Calculations on monoclinic Pb2Sn3HgTe6 [C2/m, No. 12] (ε_[010] = -2.4%, uniaxial) with r²SCAN yield a density of states within about 0.4 eV of the Fermi energy of 0.286 states/eV per atom and a uniaxial tensile stress (negative in compression) of -1.115 GPa.